## clean Ru(0001) surface, reaction [C6H17N2Si]* + Ru(chd)(CO)3 → [C6H17N2Si]Ru(chd)(CO)2* + CO (Ru(chd)(CO)3 = tricarbonyl(1,3-cyclohexadiene)ruthenium) at a full inhibitor layer of bis(dimethylamino)dimethylsilane (bound by SiMe2(NMe2)2 → SiC6H17N2* + ½ H2; 1.9 per nm²), at a gas pressure of 10 Pa, in a 1.57 nm² simulation cell
transition-state theory on optB88-vdW//r2SCAN+rVV10 results
remark: not checked against measurements; a spectator ligand has slipped on or left its metal; from a constrained structure, not a true saddle; the true top may be higher; with estimated vibrations
common logarithm of the forward reaction rate coefficient (per second, from the adsorbed state) at 250 °C: -7.2